First-principles data

- NdInO3 perovskite: DFT-r2SCAN ΔH_f -2.8 eV atom⁻¹